Relaxed structures from a DFT study of O on N's site next to Zr on Al's site in AlN (P63mc)

They can include metastable forms, forms that only their symmetry keeps from distorting, and reference structures, such as a clean host or a free molecule. Many lattices were held, and may come from another functional. Learned potentials proposed many of the starting structures, and made any amorphous part.

A supercell with the defect (35 Al, 35 N, 1 O and 1 Zr atoms, charge -1, net moment 1 μB), relaxed in r2SCAN:
72
Lattice="-7.7678 -2.6908 -4.9789 7.7678 2.6908 -4.9789 4.6607 -8.0725 4.9789" pbc="T T T"
N 1.565 -1.089 -8.126
N -1.55 -0.891 -8.024
Al -0.009 -1.836 -7.461
N 4.633 -4.466 -5.638
N -3.094 -1.829 -5.579
N 0.005 -1.795 -5.564
N -1.54 -4.456 -5.549
N 1.547 -4.476 -5.544
N 3.109 -1.789 -5.549
N 4.68 0.907 -5.538
Al 1.575 -6.281 -4.988
Al 4.689 -6.298 -5.03
Al -3.117 -3.598 -4.967
Al 0.008 -3.577 -4.956
Al 3.116 -3.594 -4.986
Al 1.552 -0.871 -4.987
Al 4.663 -0.891 -4.969
Al 6.245 1.844 -4.962
Al -1.568 -0.945 -4.933
N -1.537 -6.26 -3.057
N 1.55 -6.278 -3.081
N -3.103 -3.592 -3.059
N 0.004 -3.598 -3.059
N 3.101 -3.581 -3.081
N -1.518 -0.929 -3.057
N 1.554 -0.91 -3.082
N 4.662 -0.904 -3.074
N 7.745 -0.924 -3.07
N -4.676 -6.283 -3.05
N 6.196 -3.598 -3.033
Zr 6.059 -7.08 -2.837
Al -3.109 -7.186 -2.54
Al -0.011 -7.165 -2.488
Al -4.645 -4.509 -2.46
Al -1.551 -4.489 -2.455
Al 1.559 -4.489 -2.476
Al 7.795 -4.452 -2.467
Al -3.064 -1.792 -2.455
Al 0.013 -1.805 -2.48
Al 3.101 -1.784 -2.493
Al 6.208 -1.794 -2.463
Al 9.316 -1.776 -2.46
Al 4.657 0.883 -2.483
Al 2.992 -7.21 -2.362
Al 4.621 -4.375 -2.359
O 4.355 -6.108 -2.065
N 10.849 -4.481 -0.668
N -1.469 -9.91 -0.638
N -0.028 -7.147 -0.603
N -1.563 -4.506 -0.559
N 1.554 -4.482 -0.578
N 7.768 -4.471 -0.574
N -0.02 -1.818 -0.595
N 3.109 -1.796 -0.607
N 2.969 -7.258 -0.45
N 6.219 -7.167 -0.539
N 4.665 -4.333 -0.453
Al 0.045 -8.937 -0.052
Al 4.61 -6.249 -0.128
Al -1.601 -6.332 0.025
Al 1.5 -6.271 0.05
Al 7.759 -6.278 -0.003
Al -0.013 -3.601 0.013
Al 6.239 -3.545 0.046
Al 1.539 -0.937 -0.049
Al 3.082 -3.551 0.054
N 0.185 -8.876 1.831
N 4.663 -6.28 1.857
N 7.785 -6.265 1.905
N 1.541 -6.229 1.925
Al 3.109 -7.173 2.428
Al 6.216 -7.175 2.44

A supercell with the defect (35 Al, 35 N, 1 O and 1 Zr atoms, charge -1, net moment 1 μB), relaxed in HSE06:
72
Lattice="-7.7678 -2.6908 -4.9789 7.7678 2.6908 -4.9789 4.6607 -8.0725 4.9789" pbc="T T T"
N 1.565 -1.083 -8.124
N -1.55 -0.889 -8.024
Al -0.008 -1.835 -7.462
N 4.634 -4.465 -5.64
N -3.094 -1.829 -5.58
N 0.005 -1.795 -5.564
N -1.54 -4.457 -5.55
N 1.547 -4.476 -5.543
N 3.11 -1.79 -5.549
N 4.68 0.907 -5.538
Al 1.575 -6.282 -4.989
Al 4.686 -6.296 -5.028
Al -3.117 -3.598 -4.967
Al 0.007 -3.576 -4.957
Al 3.117 -3.594 -4.987
Al 1.552 -0.871 -4.988
Al 4.663 -0.892 -4.969
Al 6.244 1.844 -4.963
Al -1.568 -0.945 -4.934
N -1.537 -6.26 -3.057
N 1.55 -6.277 -3.08
N -3.104 -3.592 -3.059
N 0.004 -3.598 -3.059
N 3.101 -3.581 -3.081
N -1.518 -0.93 -3.057
N 1.555 -0.909 -3.082
N 4.662 -0.904 -3.074
N 7.745 -0.924 -3.07
N -4.676 -6.283 -3.05
N 6.194 -3.6 -3.033
Zr 6.057 -7.078 -2.834
Al -3.109 -7.185 -2.541
Al -0.012 -7.165 -2.488
Al -4.646 -4.509 -2.46
Al -1.551 -4.489 -2.455
Al 1.558 -4.489 -2.477
Al 7.795 -4.453 -2.468
Al -3.065 -1.792 -2.456
Al 0.013 -1.805 -2.48
Al 3.101 -1.784 -2.494
Al 6.208 -1.795 -2.464
Al 9.316 -1.776 -2.46
Al 4.657 0.883 -2.485
Al 2.991 -7.209 -2.361
Al 4.619 -4.376 -2.358
O 4.361 -6.112 -2.065
N 10.848 -4.482 -0.669
N -1.47 -9.91 -0.635
N -0.028 -7.147 -0.602
N -1.562 -4.505 -0.559
N 1.553 -4.482 -0.578
N 7.767 -4.471 -0.574
N -0.019 -1.817 -0.594
N 3.11 -1.797 -0.607
N 6.22 -7.168 -0.543
N 4.664 -4.335 -0.452
N 2.97 -7.257 -0.45
Al 0.045 -8.937 -0.051
Al 4.612 -6.25 -0.126
Al -1.601 -6.331 0.024
Al 1.5 -6.27 0.05
Al 7.758 -6.279 -0.004
Al -0.013 -3.6 0.012
Al 6.239 -3.545 0.045
Al 1.54 -0.937 -0.048
Al 3.082 -3.551 0.054
N 0.18 -8.879 1.833
N 4.664 -6.28 1.857
N 7.785 -6.265 1.905
N 1.54 -6.229 1.925
Al 3.108 -7.173 2.427
Al 6.217 -7.175 2.442

A supercell with the defect (35 Al, 35 N, 1 O and 1 Zr atoms, charge -1, net moment 1 μB), relaxed in PBEsol:
72
Lattice="-7.7678 -2.6908 -4.9789 7.7678 2.6908 -4.9789 4.6607 -8.0725 4.9789" pbc="T T T"
N 1.565 -1.08 -8.119
N -1.553 -0.896 -8.024
Al -0.011 -1.835 -7.46
N 4.631 -4.468 -5.642
N -3.099 -1.829 -5.577
N 0.004 -1.793 -5.563
N -1.541 -4.454 -5.548
N 1.545 -4.475 -5.543
N 3.11 -1.789 -5.545
N 4.683 0.908 -5.534
Al 1.576 -6.281 -4.99
Al 4.678 -6.293 -5.013
Al -3.12 -3.599 -4.965
Al 0.006 -3.575 -4.955
Al 3.116 -3.594 -4.987
Al 1.552 -0.869 -4.991
Al 4.665 -0.892 -4.968
Al 6.247 1.847 -4.96
Al -1.57 -0.946 -4.935
N -1.536 -6.261 -3.057
N 1.552 -6.278 -3.083
N -3.103 -3.592 -3.057
N 0.004 -3.598 -3.058
N 3.1 -3.582 -3.082
N -1.52 -0.93 -3.056
N 1.553 -0.905 -3.083
N 4.661 -0.906 -3.073
N 7.746 -0.923 -3.071
N -4.678 -6.282 -3.05
N 6.198 -3.596 -3.034
Zr 6.074 -7.087 -2.829
Al -3.109 -7.186 -2.545
Al -0.01 -7.166 -2.49
Al -4.642 -4.509 -2.455
Al -1.551 -4.49 -2.453
Al 1.559 -4.49 -2.478
Al 7.794 -4.45 -2.466
Al -3.064 -1.795 -2.451
Al 0.013 -1.805 -2.481
Al 3.099 -1.784 -2.495
Al 6.208 -1.793 -2.463
Al 9.314 -1.774 -2.459
Al 4.653 0.881 -2.484
Al 2.998 -7.213 -2.371
Al 4.625 -4.377 -2.367
O 4.374 -6.117 -2.063
N 10.849 -4.48 -0.672
N -1.479 -9.904 -0.625
N 6.222 -7.168 -0.565
N -0.028 -7.146 -0.604
N -1.563 -4.509 -0.556
N 1.553 -4.482 -0.58
N 7.767 -4.471 -0.573
N -0.021 -1.818 -0.594
N 3.106 -1.793 -0.606
N 2.972 -7.256 -0.452
N 4.663 -4.335 -0.454
Al 0.042 -8.934 -0.051
Al 4.612 -6.25 -0.126
Al -1.603 -6.335 0.026
Al 1.5 -6.269 0.047
Al 7.76 -6.279 -0.007
Al -0.013 -3.601 0.012
Al 6.24 -3.543 0.044
Al 1.534 -0.934 -0.046
Al 3.078 -3.549 0.052
N 0.178 -8.88 1.837
N 4.666 -6.282 1.85
N 7.781 -6.268 1.904
N 1.541 -6.229 1.924
Al 3.108 -7.173 2.422
Al 6.213 -7.173 2.451

A supercell with the defect (35 Al, 35 N, 1 O and 1 Zr atoms, charge -1, net moment 1 μB), relaxed in RPBE:
72
Lattice="-7.7678 -2.6908 -4.9789 7.7678 2.6908 -4.9789 4.6607 -8.0725 4.9789" pbc="T T T"
N 1.566 -1.087 -8.121
N -1.552 -0.896 -8.024
Al -0.011 -1.836 -7.461
N 4.63 -4.47 -5.639
N -3.097 -1.83 -5.578
N 0.005 -1.793 -5.564
N -1.541 -4.454 -5.548
N 1.545 -4.474 -5.542
N 3.11 -1.788 -5.546
N 4.684 0.908 -5.534
Al 1.576 -6.28 -4.991
Al 4.683 -6.295 -5.01
Al -3.12 -3.599 -4.965
Al 0.007 -3.575 -4.955
Al 3.116 -3.594 -4.987
Al 1.552 -0.869 -4.991
Al 4.665 -0.891 -4.968
Al 6.249 1.848 -4.96
Al -1.57 -0.948 -4.934
N -1.537 -6.261 -3.055
N 1.55 -6.278 -3.084
N -3.103 -3.592 -3.057
N 0.004 -3.599 -3.057
N 3.099 -3.58 -3.083
N -1.518 -0.93 -3.055
N 1.553 -0.906 -3.083
N 4.661 -0.906 -3.073
N 7.745 -0.924 -3.07
N -4.677 -6.283 -3.048
N 6.199 -3.596 -3.033
Zr 6.072 -7.086 -2.834
Al -3.109 -7.188 -2.543
Al -0.011 -7.166 -2.49
Al -4.641 -4.51 -2.456
Al -1.551 -4.49 -2.452
Al 1.559 -4.491 -2.478
Al 7.795 -4.45 -2.466
Al -3.062 -1.795 -2.45
Al 0.014 -1.806 -2.48
Al 3.099 -1.783 -2.495
Al 6.207 -1.793 -2.463
Al 9.315 -1.773 -2.458
Al 4.653 0.88 -2.484
Al 2.991 -7.216 -2.371
Al 4.624 -4.371 -2.367
O 4.36 -6.111 -2.074
N 10.85 -4.478 -0.669
N -1.474 -9.906 -0.633
N 6.22 -7.166 -0.555
N -0.028 -7.145 -0.604
N -1.563 -4.51 -0.556
N 1.554 -4.483 -0.579
N 7.767 -4.471 -0.573
N -0.022 -1.82 -0.594
N 3.107 -1.794 -0.606
N 4.664 -4.334 -0.452
N 2.971 -7.258 -0.45
Al 0.042 -8.934 -0.053
Al 4.61 -6.249 -0.123
Al -1.604 -6.338 0.027
Al 1.5 -6.269 0.048
Al 7.76 -6.278 -0.006
Al -0.013 -3.602 0.012
Al 6.241 -3.543 0.045
Al 1.534 -0.934 -0.048
Al 3.079 -3.549 0.053
N 0.185 -8.877 1.836
N 4.665 -6.281 1.851
N 7.783 -6.266 1.904
N 1.542 -6.227 1.926
Al 3.109 -7.173 2.424
Al 6.214 -7.173 2.445
